Calculated properties

single Bi adatom at a type-A step edge (square microfacet) of Pd(111) / DFT-PBEsol / distance to the nearest Pd atom (at the step's foot): 2.70 Å / Bader charge (at the step's foot): 0.62 e / magnitude of its Hirshfeld spin moment (at the step's foot): 0.00 μB
one CO molecule on free-standing monolayer h-BN with a triangular 16-atom hole (ten B and six N) whose 12 rim atoms are replaced by O, held in the shallow physisorption minimum on the upper side, the relaxed defect lacking up-down symmetry / r2SCAN+rVV10 / height of its centre of mass above the sheet's mid-plane: 2.83 Å / lateral distance of its centre of mass from the defect's centre: 4.37 Å / angle between the line from the molecule's O to its C and the normal that points away from the sheet: 93 degrees / Bader charge of the molecule: 0.00 e / shortest distance from the molecule's C to the sheet's O: 3.04 Å / shortest distance from the molecule's C to the sheet's B: 3.37 Å
Pd 6-atom cluster on α-cristobalite SiO₂(101) with 4.9 F per square nanometre, lowest-lying isomer found, unreacted with the support / rev-vdW-DF2 (remark: the same calculation in r2SCAN+rVV10 missed its lab check; includes a change of depth between the clusters) / energy to split into adsorbed clusters of 4 and 2 atoms: 3.12 eV
bilayer of SnSSe (S-Sn-Se from the bottom) with its upper layer shifted 5/12 of the cell's long diagonal from AbC CaB stacking, AbC AbC at 1/3, with sites lettered bottom first and anions capitalized / r2SCAN+rVV10 (remark: not checked against measurements) / energy relative to AbC AbC stacking: 11.04 meV per unit cell / interlayer spacing between the facing atomic planes: 3.165 Å / electrostatic potential step (vacuum above minus below): 540.4 mV
Al₂Pt (Fm-3m), CaF2 prototype, tensile axis ∥ [111], constant hydrostatic P = 8 GPa, other σ_ij relaxed, σ = ε = 0 under pressure alone / DFT-r2SCAN (remark: past the first instability in r2SCAN) / distance between the Pt-Al neighbours that the load stretches most (at 22.5% tensile strain): 2.880 Å / distance between the Pt-Al neighbours that the load stretches most (at 25% tensile strain): 2.944 Å / distance between the Pt-Al neighbours that the load stretches most (at 27.5% tensile strain): 3.012 Å / distance between the Pt-Al neighbours that the load stretches most (at 30% tensile strain): 3.080 Å / distance between the Pt-Al neighbours that the load stretches most (at 32.5% tensile strain): 3.148 Å / distance between the Pt-Al neighbours that the load stretches most (at 35% tensile strain): 3.219 Å
beta-Si₃N₄ (0001) surface bearing 6.0 NH₂ and 6.0 NH per nm², etch step (*N)SiF3 + HCl(g) + H2O(g) → *NH + H2O(g) + SiClF3(g) (HCl breaking the last Si-N back bond, with H2O as the proton's relay; once the site has reacted with 2 HF; the site also has a dative bond), 1.50 nm² supercell / RPBE//r2SCAN+rVV10 (remark: r2SCAN+rVV10 missed its lab check on barriers; a higher saddle may lie on the way; other bonds change too; the by-product is still bonded; the reference surface relaxed to a lower form; the saddle covers only a later part of the step; the saddle covers only part of the step) / reverse barrier (from the adsorbed products): 1.22 eV
Ti(CH₃)Cl₃(ad) + Al(N(CH₃)₂)3(ad) → Ti(CH₃)Cl₂(ad) + Al(N(CH₃)₂)3Cl(ad) on Al₃Ti(110) (Al-terminated) / harmonic transition-state theory on optB88-vdW//rev-vdW-DF2 (remark: the same calculation in rev-vdW-DF2 missed its lab check on barriers) / log10 of the forward rate constant in s⁻¹ (200 °C, per site at unit coverages): 0.3 / log10 of the forward rate constant in s⁻¹ (300 °C, per site at unit coverages): 2.6 / log10 of the forward rate constant in s⁻¹ (400 °C, per site at unit coverages): 4.3 / log10 of the backward rate constant in s⁻¹ (300 °C, per site at unit coverages): 7.3
amorphous HfO2 with 6.7 OH per nm², Ru atom (in a molecule with no bond to the surface; bonded to 10 C) of intact adsorbed Ru(EtCp)2, coverage 0.84 per nm² / r2SCAN on r2SCAN+rVV10 geometries (remark: one small patch, and a learned potential made the glass) / Bader charge of Ru (ground state): 0.56 e / Bader charge of Ru (with the core hole, counting its charge): 0.35 e / adsorbate's gain of Bader electrons with the core hole (which overstates the charge transfer): 0.08
the gas-phase ion-pair formation e⁻ + Ga(OH)(Me-amd)2 → Ga(Me-amd)2⁺ + OH⁻ + e⁻, Me-amd: N,N'-dimethylacetamidinato / B2GP-PLYP-D3(BJ)//ωB97X-D3(BJ) (remark: not checked against measurements) / thermochemical threshold energy at 0 K: 6.99 eV
sapphire (Al₂O₃), (Ga_Al + Mg_Al) complex, charge 0, spin 1/2, about C1 symmetry, nucleus: O with 4 Al at 1.88 to 2.03 Å, 2.48 Å from the atom with the most spin / DD-PBE0 on HSE06 geometries / isotropic ¹⁷O hyperfine coupling a: -20.9 MHz / axial ¹⁷O hyperfine coupling b (A∥ = a + 2b): -22.1 MHz / quadrupole coupling eQVzz/h of ¹⁷O: -0.92 MHz / net spin on the atom (in its Voronoi cell): 0.124 electrons
IrSi (Pnma), Co_Ir / PBEsol on r2SCAN geometries (remark: not checked against measurements) / solution energy (against bulk Co and bulk Ir): 0.32 eV
P21/c HfO₂ with 6.25% of the cations replaced by La, charge-balanced by O vacancies at 1.56% site concentration, on a (001) polar-phase template at +3% epitaxial strain, in its own energetically favored orientation, one Hf₃₀La₂O₆₃ quasirandom configuration / HSE06 on r2SCAN+rVV10 geometries (remark: not checked against measurements) / highest filled level relative to the polar Pca21 film's (aligned at the anions): 0.07 eV / lowest empty level relative to the polar Pca21 film's (aligned at the anions): 0.18 eV
an O vacancy near the interface of amorphous HfO2 on amorphous In2O3, 5.0 Å into the amorphous In2O3 from interface 1, at a site bonded to 4 In / DFT-HSE06 (remark: one site in one model; shallow levels aren't counted; the defect moves or rebonds away from this site; a lower structure may be missing) / stable charge across the gap of amorphous In2O3: 2 e
interstitial H in amorphous In-Si oxide (In:Si = 14:1), mean over sites / DFT-r2SCAN (remark: a learned potential made the glass; not checked against measurements; leaves out levels buried in the valence band, so may be too shallow; some of its traps are shallow in r2SCAN, and may ionise in a larger cell) / filled Kohn-Sham defect level relative to the conduction band minimum (charge -1, as a hydroxyl beside two trapped electrons): -0.10 eV
cubic BAs (F-43m), (C_As + C_As) complex, Cs-symmetric defect, net charge 0 / RPBE at r2SCAN's lattice (remark: the structure may be metastable in r2SCAN; further local modes may be missing) / bond length C-B (the shortest at the defect, 64-site cell, one k-point): 1.605 Å / mean distance from C to 3 B neighbours (for the defect's C with the longer distance to its nearest B, 64-site cell, one k-point): 1.625 Å
heavily Cd-doped GaAlAs₂ (P-4m2) with 6.25% substitution on the Al sublattice (6.8×10²⁰ cm⁻³), long-range-ordered alloy, regularly spaced neutral dopants, constrained to the pristine r2SCAN cell, no SO coupling / HSE06 on r2SCAN geometries (remark: not checked against measurements) / Fermi level below the valence band edge: 0.177 eV / Fermi level below the conduction band edge: 1.895 eV
a-In–Ga–Zn–O with cation ratio In:Ga:Zn = 1:3:2, Ga atom (bonded to 4 O and 1 H; to 4 O without the defect; 1.79 Å from the defect) at an O vacancy holding two H (charge 0; as two H on metals; the missing O was bonded to 1 Ga and 3 Zn; nearest metals Zn at 1.7 Å, Zn at 2.0 Å, Ga at 2.3 Å, Zn at 2.9 Å and Ga at 3.2 Å) / LAK on r2SCAN geometries (remark: such values missed their lab check; a learned potential made the glass) / quadrupole coupling C_Q of ⁷¹Ga: -20.5 MHz
dissociation of adsorbed SiH₄ into adsorbed SiH₃ and adsorbed H on Ni-terminated δ-Ni₂Si(100), axes ordered b < a < c, at a PF₃ precoverage of 2.9 nm⁻², supercell area of 1.05 nm² / optB88-vdW//rev-vdW-DF2 (remark: the same calculation in rev-vdW-DF2 missed its lab check on clean surfaces' barriers) / activation barrier from the adsorbed reactant: 0.03 eV / energy of the transition state relative to the gas-phase reactant: -1.52 eV / energy of the transition state less that on the clean surface, both relative to the gas: -0.07 eV
anatase (TiO₂), Cr_Ti, charge -1, spin 3/2, about D2d symmetry, nucleus: Ti with 6 O at 1.90 to 2.01 Å, 3.01 Å from the atom with the most spin, mean of 4 alike / DD-PBE0 on HSE06 geometries (remark: not checked against measurements) / quadrupole coupling eQVzz/h of ⁴⁷Ti: -6.52 MHz
reaction Ti(N(CH3)2)4(g) + SiH4(g) → TiSi(s) + 4 CH3NCH2(g) + 4 H2(g) / optB88-vdW//rev-vdW-DF2 (remark: this method missed its lab check, putting depositions too far uphill) / electronic reaction energy: 5.15 eV / reaction free energy with each gas at 1 bar (200 °C): 0.59 eV / reaction free energy with each gas at 1 bar (300 °C): -0.20 eV / reaction free energy with each gas at 1 bar (400 °C): -1.01 eV
monoclinic ZrO₂, (Ge_Zr + Y_Zr) complex, charge 0, spin 1/2, about C1 symmetry, nucleus: Zr with 7 O at 2.02 to 2.36 Å, 2.12 Å from the atom with the most spin / PBEsol on HSE06 geometries (remark: a lower, rearranged state exists; the isotropic part is numerically unsure by about 3 MHz; the isotropic part lacks core polarization) / isotropic ⁹¹Zr hyperfine coupling a: 8.24 MHz
W(110) with 3.5 Br/nm² on the terrace, etch step *WBr4 + *Br → WBr5(g) (the W is an adatom, and takes Br from the terrace), 1.13 nm² supercell / r2SCAN+rVV10 (remark: not checked against measurements; other bonds change too) / reaction energy (to the adsorbed products, before desorption): 0.79 eV
(110) face of AlAs, otherwise bare, reaction PH2* → PH* + H* (decomposition of an adsorbed fragment; the group's H moves to a surface Al atom that is two bonds from its site, and its P atom bonds to a surface As atom that is three or more bonds from its site) at two bonded surface atoms (Al-PH2 and As-H), cell area 1.36 nm² / transition-state theory on HSE06-D3(BJ)//r2SCAN+rVV10 (remark: r2SCAN+rVV10 missed its lab check on barriers; a lower path may exist) / log10 of the rate constant of crossing the barrier in s⁻¹ (400 °C): 0.2 / log10 of the rate constant of crossing the barrier in s⁻¹ (550 °C): 2.3 / log10 of the rate constant of crossing the barrier in s⁻¹ (700 °C): 3.8
a-InZnO (In:Zn = 5:1), In atom (with a share of the trapped electrons; neighbours O at 2.07, 2.26 and 2.28 Å; nearest metal In at 2.93 Å; 2.61 Å from the defect) at interstitial H (charge -1; as a hydroxyl; nearest metals In at 2.6 Å, In at 2.6 Å, In at 2.7 Å, Zn at 2.9 Å and In at 2.9 Å) / LAK on r2SCAN geometries (remark: such values missed their lab check, which had only other elements; a learned potential made the glass; it may ionize in a larger cell; metals trap two of the electrons, and in HSE06 such forms are almost never as stable as charge +1; includes a lasting rearrangement of the glass) / quadrupole coupling C_Q of ¹¹⁵In: -435 MHz / field-gradient asymmetry η: 0.53
free-standing ZrO₂ slab (parent phase: monoclinic P21/c, orientation: (-111), cation layers: 6), H₂O-covered faces (2 per face), doped with 2 Al on Zr sites and 1 O vacancy per 44 Å² cell, dopants in the topmost cation layer / r2SCAN+rVV10 (remark: not checked against measurements; includes a lasting rearrangement of the host) / solution energy (taking up corundum and giving off monoclinic ZrO2): 0.438 eV per Al
amorphous Ga-Zn oxide (Ga:Zn = 2:1), O atom (bonded to 2 Ga and 1 Zn; 3.01 Å from the defect) at an O vacancy (charge +2; the missing O was bonded to 2 Ga and 1 Zn; nearest metals Zn at 1.9 Å, Ga at 1.9 Å, Ga at 3.0 Å, Zn at 3.3 Å and Ga at 3.5 Å) / DFT-r2SCAN (remark: not checked against measurements; a learned potential made the glass; without the cell's charged background, about 0.2 eV higher per unit of positive charge; with the core hole its sign may differ) / initial-state O 1s binding-energy shift (relative to its element's mean in the defect-free film): -0.27 eV / initial-state O 1s binding-energy shift (relative to the same atom without the defect): -0.12 eV
[Bi(C₆H₅O₂)(H₂O)₆]²⁺ in aqueous solution, distorted pentagonal bipyramidal, singlet, ligand bound by 1 phenolic O, protonated at phenolic O; ligand, in any protonation state: catecholate / ωB97M-V/SMD//B3LYP-D4 with no outer waters / intrinsic atomic orbital charge on Bi: 1.82 e / intrinsic atomic orbital charge on the catecholate ligand: -0.54 e / mean intrinsic atomic orbital charge per water ligand: 0.12 e / intrinsic atomic orbital charge on the most positive H: 0.434 e
otherwise uncovered (10-10) surface of InN, reaction Ga(CH3)2* + H* → GaCH3* + CH4(g) (elimination from an adsorbed fragment; the group's CH3 leaves with the other site's H) at two bonded surface atoms (In-H and N-Ga(CH3)2), 1.61 nm² supercell / RPBE//r2SCAN+rVV10 (remark: not checked against measurements; a carrier lies partly on the slab's underside; the surface rearranged as it relaxed) / activation barrier: 1.63 eV / reverse barrier (from the adsorbed products): 1.92 eV
Zn-doped polar orthorhombic ZrO₂ (Pca2₁) with Zn on 3.12% of cation sites and charge-compensating vacancies on 1.56% of O sites, (001) film, -2% biaxial strain, Zr₃₁ZnO₆₃ SQS cell, homogeneous polarization switching with polar and spacer layers interchanged / DFT (LDA) (remark: not checked against measurements) / switching barrier: 42.9 meV per formula unit / energy of the reversed state relative to the start, with the dopants left in place: 26.3 meV per formula unit / spontaneous polarization (half the charge switched along c): 57.2 μC/cm²
Pt (Fm-3m), Brᵢ diffusion, highest saddle point for 3D diffusion, Br coordinated by 8 Pt, host Pt displaced from lattice sites / DFT-r2SCAN (remark: run without spin, though r2SCAN would give the crystal moments) / shortest Br-Pt distance: 2.25 Å / distance of Br from the nearest ideal Pt site (a vacated one): 1.45 Å / length of Br's hop: 1.09 Å
HI* dissociation into H* and I* on CH₂CHCH₂-covered Rh(111) (CH₂CHCH₂ coverage 3.0 nm⁻²), supercell area of 1.01 nm² / harmonic transition-state theory on rev-vdW-DF2 (remark: this method missed its lab check on clean surfaces' barriers; the saddle is mainly another motion than the bond's breaking) / log10 of the backward rate constant in s⁻¹ (300 °C, per site at unit coverages): -5.3
Gd-doped polar orthorhombic HfO₂ (Pca2₁) with Gd on 12.5% of cation sites and charge-compensating vacancies on 3.12% of O sites, on a (111) polar-phase template at +2% epitaxial strain, in its own energetically favored orientation, one Hf₂₈Gd₄O₆₂ quasirandom configuration / DFT-PBEsol (remark: not checked against measurements) / shortest edge of the pseudocubic cell: 5.112 Å / middle edge of the pseudocubic cell: 5.140 Å / longest edge of the pseudocubic cell: 5.280 Å